AuNiSn₈ (C222, #21) by MACE-MPA-0 (machine-learned potential) => V/N 24.7 Å³/atom
Ge₄Ni₄Tm₃ (Immm, #71) by PBE => V/N 16.9 Å³/atom
LaLuO₃ (P3m1, #156), (0001) in-plane biaxial strain of +1.6% by MACE-MPA-0 (machine-learned potential) => V/N 14.9 Å³/atom
C₂SiW (P3m1, #156) by MACE-MPA-0 (machine-learned potential) => V/N 11.4 Å³/atom
BeS₄Zn₃ (P3m1, #156), (112̄0) in-plane biaxial strain of +1% by r²SCAN => V/N 18.5 Å³/atom
GeO₄Sn (Cmmm, #65), ε_[010] = +1.5%, uniaxial by rigid-ion Morse (force field) => V/N 10.8 Å³/atom
Cd6SSe2Te3 (C2/m) by PBEsol => V/N 24.3 Å³/atom
N₅Nb₂TaZr₂ (Imm2, #44), ε_[100] = +2%, uniaxial by SevenNet-l3i5 (machine-learned potential) => V/N 11.5 Å³/atom
CGe₂PbSi₂ (Imm2, #44) by PET-OMat-S (machine-learned potential) (remark: doubtful: it relaxed to a cell whose proportions differ from the given one's by over 8%) => V/N 21.5 Å³/atom
Cd₂SSe (R3m, #160) by PBE => V/N 28.0 Å³/atom
CuNiSeTe (R3m, #160) by PBEsol => V/N 17.1 Å³/atom
Ge₃Se₄Sn₂Te (I4mm, #107) by LDA => V/N 24.1 Å³/atom
STeZn₂ (P3m1, #156) by Stillinger-Weber (force field) => V/N 24.3 Å³/atom
Ba3ZrPbSnO9 (Amm2) by SevenNet-l3i5 (machine-learned potential) => V/N 15.5 Å³/atom
N₅Sc₃Y₂ (R3̄m, #166) by PET-OMAD-S (machine-learned potential) => V/N 12.4 Å³/atom
SbAlO3 (P4mm), at 0.5 GPa by rev-vdW-DF2 => V/N 11.5 Å³/atom